Simulation summary

- substitutional Mg at the Hf site in amorphous HfO2 between two Ru(0001) electrodes, 2.9 Å from the electrode's outer plane at interface 1, at a site bonded to 5 O + 3 Ru, 10.5×10¹³ per cm²: HSE (remark: one site in one model; includes a wider rearrangement of the stack; another form of the defect shifts it differently; run without spin; only its sign was checked against measurements) electron injection barrier shift (positive = EWF increase) 0.58 eV
- the reaction CpH* → (Cp)* + H* on Ir(100): RPBE//rev-vdW-DF2 (remark: not checked against measurements) ΔE of reaction with adsorbates at infinite separation -0.61 eV
- rhombohedral dibismuth tritelluride (space group R-3m, rhombohedral), substitutional Pb impurity at the Bi site (Pb_{Bi}): r²SCAN+rVV10 Bader charge on Pb for defect charge state q = -1 0.67 e
- amorphous indium zinc oxide with an atomic In:Zn ratio of 1:3, Zn atom (bonded to 4 O at 1.95 to 2.01 Å) (the lower in coupling of 2 such), defect-free, quenched sample 5: r²SCAN with semicore states (remark: such values missed their lab check; a learned potential made the glass) QCC C_Q for Zn-67 13.7 MHz
- an N vacancy near the interface of Si3N4 on GaN(1-100), 0.5 Å into the GaN from interface 2, at a site bonded to 3 Ga + 1 Si: HSE (remark: one site in one model; this method missed its lab check) Franck–Condon (vertical) charge transition level, 0 → -1, above the GaN valence band edge 3.27 eV, relaxation energy after the vertical transition from charge 0 to -1 0.82 eV, Franck–Condon (vertical) charge transition level, -1 → 0, above the GaN valence band edge 1.66 eV, relaxation energy after the vertical transition from charge -1 to 0 0.78 eV, ΔQ = (Σ mi ΔR_i²)^½ between charge states 0 and -1 2.9 amu^½ Å
- 2H-tungsten(IV) selenide (space group P6_3/mmc, hexagonal), substitutional Hf impurity at the W site (Hf_{W}), with the pure elements as reservoirs: HSE (remark: a hybrid suits this metal reservoir poorly; not checked against measurements) most stable charge state with the Fermi level at midgap -2 e, E_f(q = -2, EF = E_VBM) 0.06 eV
- WS2, recoiling W atom, 2H polytype, bonded to 6 S, 150-atom cell at 0 K, at r2SCAN+rVV10's lattice, kicked about 3° off the line of one of its bonds, away from that neighbour, 42° from pointing at a bonded neighbour, 47° from the c axis, on a line that passes 1.3 Å from the S atom 3.8 Å ahead, one trajectory after a recoil of 20.6 eV: HSE06 on r²SCAN geometries (remark: not checked against measurements) stored defect energy after relaxation 10.26 eV
- monoclinic gallium sesquioxide, substitutional Be impurity at the Ga site neighboring a substitutional S impurity at the O site (Be_{Ga}–S_{O}), charge +1, on the Ga site with 4 O at 1.84 to 1.87 Å and the O site with 3 Ga at 1.84 to 1.94 Å, atom: Be with 3 O at 1.60 to 1.65 Å and 1 S at 2.14 Å, part of the defect: HSE06 ΔSCF on r²SCAN geometries (remark: such values missed their lab check, which had only other elements) ΔEB(Be 1s) relative to Be_Ga (q = -1) 0.48 eV
- transition state in the aqueous oxidation of the Si-H bond of Si(SiH3)3-H (a cluster model of silicon) by peracetic acid, 3 further explicit waters, etchant at 1 mol/L, one-step oxidation; at this point: Si-O forms, H-O forms, Si-H breaks, O-O breaks and H transfer: B3LYP-D4/C-PCM length of the Si–H bond to the leaving group 1.558 Å, unsigned wavenumber of the imaginary mode 583 cm^-1, interatomic distance r(Si-O) for the developing bond 1.834 Å, entering group–reaction centre–leaving group angle 62 deg
- the reaction NiCp(NO)* → Ni(Cp)* + NO* on Al/Ni-terminated NiAl(110) precovered with 6.4 CH3 per nm², 0.94 nm² cell: rev-vdW-DF2 (remark: this method missed its lab check on clean surfaces' barriers; the saddle has no imaginary mode on a rigid slab) Ea from the adsorbed reactant 0.79 eV, transition-state energy relative to the gas-phase reactant -0.85 eV, transition-state energy relative to that on the clean surface, both referenced to the gas phase 0.66 eV
- antipolar orthorhombic (Pbca) Hf0.5Zr0.5O2 with Be on 3.12% of the cation sites and compensating vacancies on 1.56% of the O sites, clamped to the polar phase's (111) plane at 0% biaxial strain, in its own lowest orientation, one quasi-random Zr16Hf15BeO63 cell: r²SCAN+rVV10 (remark: not checked against measurements) shortest lattice parameter of the pseudocubic cell 5.023 Å, middle pseudocubic lattice parameter 5.082 Å, max(apc, bpc, cpc) 5.250 Å
- Ge-centred dangling bond with Si₂Ge back-bonds near the SiO2/Si0.25Ge0.75(001) interface with Si0.25Ge0.75 at its own relaxed lattice constant, 0.9 Å into the Si0.25Ge0.75 from interface 1, total charge 0, reaction: Ge-H + H2O → Ge-OH + H2: r²SCAN (remark: one path at one site in one model; an end point may not be fully relaxed; the reactants have a lower arrangement; the products have a lower arrangement; not checked against measurements) reaction energy, ΔE 0.84 eV